Computed values

r2SCAN+rVV10//rev-vdW-DF2 predicts that dissociation of adsorbed Ir(cyclo[CCH<sub>2</sub>CH<sub>2</sub>CHCHCH<sub>2</sub>CH<sub>2</sub>CH]) into Ir* and cyclo[CCH<sub>2</sub>CH<sub>2</sub>CHCHCH<sub>2</sub>CH<sub>2</sub>CH]* on Ir(100) (remark: the same calculation in rev-vdW-DF2 missed its lab check; a much lower path may exist; an earlier saddle may be higher; further bonds break past the saddle) has an activation energy from the adsorbed reactant of 1.11 eV. HSE gives near-interfacial O_i defect in an a-HfO<sub>2</sub>/a-In<sub>3</sub>GaZn<sub>2</sub>O<sub>8</sub> stack (0.8 Å into the amorphous HfO2 from interface 2, bonded to 3 Hf + 1 Zn at charge 0, bonded to 3 Hf + 1 Zn at charge -2, Fermi level at the VBM of amorphous In3GaZn2O8, against O2 molecules) (remark: one site in one model; not checked against measurements) a defect formation energy in charge state 0 of 0.87 eV, a defect formation energy in charge state -1 of 3.12 eV and a defect formation energy in charge state -2 of 4.72 eV. HSE gives a near-interface O dangling bond backed by a single Si, SiO<sub>2</sub> on Si<sub>0.5</sub>Ge<sub>0.5</sub>(001) strained to Si (5.3 Å into the amorphous SiO2 from interface 1, total charge 0, reaction: O-H → bare O + H on a nearby anion) (remark: one path at one site in one model; not checked against measurements) a forward reaction barrier of 2.92 eV, a reverse barrier of 0.44 eV and a reaction energy, ΔE of 2.47 eV. r²SCAN predicts that an O atom (bonded to 1 In and 3 Zn; 3.39 Å from the defect) at an O vacancy with one H 3.9 Å away (charge -1; as H on metal; the missing O was bonded to 1 In and 3 Zn; the metals nearest to the vacant site are In at 1.7 Å, Zn at 1.8 Å, In at 2.4 Å, In at 2.5 Å and Zn at 3.2 Å) in amorphous indium zinc oxide with an atomic In:Zn ratio of 1:2 (remark: not checked against measurements; a learned potential made the glass; it may ionize in a larger cell; metals trap two of the electrons, and in HSE06 such forms are almost never as stable as charge +1; includes a lasting rearrangement of the glass; without the cell's charged background, about 0.2 eV higher per unit of positive charge; with the core hole its sign may differ) has an initial-state ΔBE(O 1s) vs. the O mean in the defect-free film of -0.27 eV and an initial-state O 1s core-level binding energy shift relative to the same atom in the defect-free structure of 0.05 eV.